We ran hybrid DFT (HSE06) on wurtzite AlN with Zn on 16.7% of the cation sites and Ti on 16.7% of the cation sites (stress-free, one quasi-random Al32Zn8Ti8N48 cell) and found that its longitudinal wave velocity along the c axis at constant electric displacement is 9.08 km s⁻¹.

We ran hybrid DFT (HSE06) on scandium-doped wurtzite AlN (25% of cation sites) (stress-free, one quasi-random Al36Sc12N48 cell) (remark: this method missed its lab check) and found that its theoretical energy band gap (counting any defect levels) is 4.83 eV.

We ran LDA on r2SCAN+rVV10 geometries on the short-circuited RuAl(001)/wz-Al0.67Sc0.33N(0001)/RuAl(001) heterostructure with each electrode terminated by its Al plane (8 cation planes thick, ordered alloy with zigzag chains of the rarer cation, CsCl-type RuAl strained to fit the film, abrupt single-domain model) (remark: the same calculation in r2SCAN+rVV10 missed its lab check; the electrode is strained by up to 5.5%; includes any change in the interface's bonding) and found that its ferroelectric modulation of the electron barrier height (polarisation away from minus towards the electrode) is -0.08 eV.

When Sc-substituted rutile TiO2 (8-f.u. supercell, 2 Sc_Ti, 1 oxygen vacancy) (lowest arrangement found, (101) film clamped to the lattice of SnO2, space group P1) is calculated with r2SCAN+rVV10 (remark: not checked against measurements), the strain energy relative to the unstrained cell is 44.3 meV per formula unit, the ⟨σ∥⟩ (tension positive) is 7.3 GPa, the in-plane strain εa imposed through the basal lattice constant (tensile > 0) is 2.37 % and the in-plane lattice-mismatch strain via c (negative if compressive) is 4.79 %.

We ran PBE0-D3(BJ)//ωB97X-D3(BJ) on gaseous [LiI]2 (name: lithium iodide dimer) (remark: not checked against measurements) and found that its vertical IP is 8.82 eV, its IE_ad (rearranged cation structure) is 8.22 eV, its electron affinity at the fixed neutral geometry is 0.30 eV, its electron affinity (adiabatic, anion rearranged) is 0.45 eV and its vertical detachment energy of the rearranged anion is 1.62 eV.

We ran hybrid DFT (HSE06) on wurtzite GaN with Zn on 8.33% of the cation sites and Sn on 8.33% of the cation sites (stress-free, one quasi-random Ga40Zn4Sn4N48 cell) (remark: not checked against measurements) and found that its clamped static relative permittivity perpendicular to the c axis is 9.77 and its static dielectric constant parallel to c at constant strain, ε∥^S is 11.12.

We ran ωB97M(2) with measured sublimation enthalpies on the reaction Mo((CH3)3CN)2(N(CH3)2)2(g) → Mo(s) + 2 CH3C(CH2)CH3(g) + 2 CH3NCH2(g) + 2 H2(g) + N2(g) (remark: the same calculation in ωB97M-V missed its lab check) and found that its ΔrH(298 K) is 2.60 eV.

We ran TASK on Si dangling bond back-bonded to two Si and one O near the HfSiO4/Si(001) interface (0.7 Å into the Si from interface 1, the upper (001) face of Si against HfSiO4) (remark: one site in one model; the same calculation in HSE06 failed its lab check) and found that its defect effective U parameter centered on charge state 0 is 0.92 eV.

We ran r2SCAN with semicore states on an O atom (bonded to 3 In and 1 Ga at 1.88 to 2.44 Å) in InGaZnO4 in a low-density amorphous state at 5.53 g/cm³ (defect-free, quenched sample 1) (remark: such values missed their lab check; a learned potential made the glass) and found that its C_Q (e²qQ/h) of ¹⁷O is 3.20 MHz.

When the gas-phase dissociation ZnMe(SiMe3)⁻ → Zn(SiMe3) + CH3⁻ is calculated with ωB97M-V//ωB97X-D3(BJ) (remark: not checked against measurements; the ion is at best metastable), the dissociation energy at 0 K is 2.65 eV.

We ran PBEsol ΔSCF on r2SCAN geometries on a boron–vacancy defect pair (B(Ga)–V(N)) in wurtzite GaN in P6_3mc, No. 186 (charge +3, atom: Ga with 3 N at 1.86 to 1.87 Å, 2.3 Å from the defect) (remark: such values missed their lab check, which had only other elements) and found that its Ga 2p BE shift vs. pristine crystal is 1.85 eV.

When hfac ligand transfer from BHOC(CF3)(CHC(CF3)(O))* to the Rh(111) surface to give BH* (hfac: hexafluoroacetylacetonate) is calculated with harmonic transition-state theory on optB88-vdW//rev-vdW-DF2 (remark: the same calculation in rev-vdW-DF2 missed its lab check on barriers), the base-10 logarithm of the forward reaction rate constant in s⁻¹ at 200 °C is -0.4, the base-10 logarithm of the forward reaction rate constant in s⁻¹ at 300 °C is 2.0, the base-10 logarithm of the forward reaction rate constant in s⁻¹ at 400 °C is 3.7 and the 300 °C reverse rate constant per site at unit coverages, log10(k/s⁻¹) is 7.0.

When a near-interface dangling-bond defect on a Si atom bonded to three C atoms, in SiO2 on the polar (0001)/(000-1) surfaces of 4H-SiC (0.8 Å into the 4H-SiC from interface 1, the Si face, (0001), of 4H-SiC against SiO2, total charge 0, reaction: Si-H → bare Si + H in a nearby bond) is calculated with HISS + transition-state theory with a kT/h prefactor (remark: one path at one site in one model; the bonds that change differ from those named; an end point may not be fully relaxed; the reactants have a lower arrangement; a lower spin state wasn't relaxed; the same calculation in HSE06 missed its lab check), the log10(kf/s⁻¹) with zero-point energy correction at 125 °C is -39.3 and the log10(kf/s⁻¹) with zero-point energy correction at 400 °C is -17.8.

When gaseous GeHBr (name: bromogermylene) is calculated with PBE0-D3(BJ)//ωB97X-D3(BJ) (remark: not checked against measurements), the adiabatic IE is 9.10 eV, the electron affinity at the fixed neutral geometry is 1.26 eV, the AEA is 1.44 eV and the VDE of the anion is 1.55 eV.

We ran rev-vdW-DF2 with HSE06 band edges on hydrogen in an interstitial position (H(i)) in B-Ta2O5 (with the pure elements as reservoirs) (remark: a lower state may be missing; not checked against measurements) and found that its midgap formation energy is -0.81 eV and its lowest-formation-energy charge state at midgap is 1 e.

When a single H atom inserted into amorphous TiSi (mean over cells, no tunneling) is calculated with PBEsol + harmonic transition-state theory on rescaled r2SCAN geometries and vibrations (remark: not checked against measurements; for H in metallic glasses such barriers are mostly above the measured ones; a learned potential made the glass; may be off by several orders of magnitude), the lg(D/(m²·s⁻¹)) at 25 °C is -24.8, the lg(D/(m²·s⁻¹)) at 100 °C is -21.1 and the lg(D/(m²·s⁻¹)) at 400 °C is -14.5.